Calculated properties

A (100) slab of Pt5 Rh1 (~10 Å thick, outermost Pt replaced by Ir) was studied in DFT-PBEsol, where its WF equals 5.73 eV.
LaRhGa4SiGe (space group P4mm) was studied in hybrid DFT (HSE06), where its electronic density of states near the Fermi level (within about 0.4 eV) equals 0.265 states/eV per atom, its G_Hill equals 37.65 GPa, its aggregate Young's modulus Y (VRH) equals 100.0 GPa, its maximum zone-centre phonon frequency ω_max of the modelled cell equals 383.9 1/cm, its energy relative to the composition-weighted average of LaRhGa4Si2 and LaRhGa4Ge2 in their P4/mmm forms equals -0.370 meV per atom and its Poisson's ratio from the Hill-averaged bulk and shear moduli equals 0.328.
BaY3Ru (space group P63/mmc) was studied in rMS-RPBEl, where its electronic density of states near the Fermi level (within about 0.4 eV) equals 0.973 states/eV per atom.
Within r2SCAN+rVV10+SOC, lead at the strontium position in α-SrCN2 (1 in every 8 substituted) (remark: doubtful: it includes the strain energy of another functional's geometry) is found to have an energy of substitution of 4.58 eV.
Within PET-OMAD-S (machine-learned potential), Ag1 Cl6 In1 K1(100) surface (space group C2, monoclinic) (thickness t = 3.5 Å) is found to have a γ_surf of 0.12 J/m^2.
A neutral arsenic vacancy (site 1 of 4) in As2 Ga3 P1 (space group Pm, monoclinic) (24 atoms/cell) was studied in hybrid DFT (HSE06), where its theoretical largest energy gap near the Fermi level equals 0.343 eV and its theoretical HOMO-LUMO energy gap ΔE_HL equals 0.000 eV.
Palladium at the iridium position in Ir1 Li1 O6 Sr3 (space group R-3c, rhombohedral) (1 in every 4 substituted) was studied in DFT-PBEsol, where its electronic density of states near the Fermi level (within about 0.4 eV) equals 0.294 states/eV per atom, its DOS spin polarization near E_F equals -50.13 %, its total spin moment per cell equals 6.999 μB and its maximum spin magnetic moment on a single atom equals 1.045 μB.
Within DFT-PBEsol, Al1 Ga2 Te4 (space group I-42m, tetragonal) is found to have an atomic volume of 30.8 A^3/atom.
A neutral C interstitial in Hf3PtCu2Zn3 (space group P31m) (27-atom cell, from the pure elements) was studied in DFT-PBEsol, where its energy of formation equals 0.17 eV.
Within DFT (LDA), Co1 Cu1 Se4 Ti1 (space group Imma, orthorhombic) (remark: doubtful: it includes the strain energy of another functional's geometry) is found to have a formation enthalpy of -0.59 eV/atom.
Bi1 Pb3 Ru2 (space group C2/m, monoclinic) was studied in PET-MAD-S 1.6 (machine-learned potential) (remark: doubtful), where its elastic Debye temperature θ_D equals 193.3 K.
F4 Ir1(100) surface (space group Fdd2, orthorhombic) (thickness t = 14.0 Å) was studied in DFT-PBEsol, where its magnetic moment per atom equals 0.33 μB per atom.
Within DFT-PBEsol, copper at the nickel position in H6 K2 Ni1 Pd1 (space group P-3m1, trigonal) (1 in every 6 substituted) is found to have an electronic density of states near the Fermi level (within about 0.4 eV) of 0.124 states/eV per atom.
Within MACE-MPA-0+D3(BJ) (machine-learned potential), Cd4 Hg1 Se5(11-20) surface (space group R3m, rhombohedral) (thickness t = 4.3 Å) is found to have a γ_surf of 0.36 J/m^2.
Within DFT (LDA), Al1 B1 N1 P1 (space group P3m1, trigonal) is found to have a theoretical E_g of 1.25 eV.
Ga3 Ni1 Si2 Y3(10-10) surface (space group P-62m, hexagonal) (thickness t = 11.8 Å) was studied in r2SCAN+rVV10, where its WF equals 3.17 eV.